HSE06+rVV10 on r2SCAN+rVV10 geometries predicts that single Pd atom on freestanding pristine hexagonal bilayer SiO2 (where it lands, in a periodic sheet of 84 atoms) has a HOMO level, with the atom-side vacuum level as zero of -6.27 eV and a lowest unoccupied molecular orbital (LUMO) energy with respect to the vacuum on the atom's side of the sheet of -3.14 eV.
r2SCAN+rVV10 gives one Ni atom on a perfect, vacancy-free 1T-PtS2 ML sheet (freestanding) (where it lands, in a periodic sheet of 48 atoms) a HOMO level, with the atom-side vacuum level as zero of -5.52 eV and a lowest unoccupied molecular orbital (LUMO) energy with respect to the vacuum on the atom's side of the sheet of -4.68 eV.
HSE06+rVV10 on r2SCAN+rVV10 geometries predicts that lone palladium atom on a free-standing one-layer 1H-WSe2 membrane with one vacant Se column (two Se atoms missing) (where it lands, in a periodic sheet of 79 atoms) has a HOMO level, with the atom-side vacuum level as zero of -5.48 eV and a lowest unoccupied molecular orbital (LUMO) energy with respect to the vacuum on the atom's side of the sheet of -3.74 eV.
HSE06+rVV10 on r2SCAN+rVV10 geometries gives Mg adatom on free-standing 1L 1H-MoSe2 with one V_Mo point defect (where it lands, in a periodic sheet of 80 atoms) a HOMO level, with the atom-side vacuum level as zero of -5.73 eV and a lowest unoccupied molecular orbital (LUMO) energy with respect to the vacuum on the atom's side of the sheet of -5.04 eV.
r2SCAN+rVV10 predicts that one Mn atom on free-standing monolayer 1T-PtS2 with two S vacancies, one in each face and as close as they can be (where it lands, in a periodic sheet of 46 atoms) has a HOMO level, with the atom-side vacuum level as zero of -5.87 eV and a lowest unoccupied molecular orbital (LUMO) energy with respect to the vacuum on the atom's side of the sheet of -4.93 eV.
HSE06+rVV10 on r2SCAN+rVV10 geometries gives individual Li atom on a free-standing 1H-MoS2 membrane with a hole of one Mo atom and the six S atoms bonded to it (where it lands, in a periodic sheet of 74 atoms) a HOMO level, with the atom-side vacuum level as zero of -5.94 eV and a lowest unoccupied molecular orbital (LUMO) energy with respect to the vacuum on the atom's side of the sheet of -5.25 eV.
HSE06+rVV10 on r2SCAN+rVV10 geometries predicts that single Sc atom on freestanding monolayer h-BN with a tetravacancy (one B and its three nearest neighbours missing) (where it lands, in a periodic sheet of 68 atoms) has a HOMO level, with the atom-side vacuum level as zero of -3.72 eV and a lowest unoccupied molecular orbital (LUMO) energy with respect to the vacuum on the atom's side of the sheet of -2.52 eV.
HSE06+rVV10 on r2SCAN+rVV10 geometries predicts that free-standing monolayer GaS with one S vacancy in the upper face (in a periodic sheet of 63 atoms) has a highest filled level relative to the vacuum (upper face) of -6.36 eV and a lowest empty level relative to the vacuum (upper face) of -3.89 eV.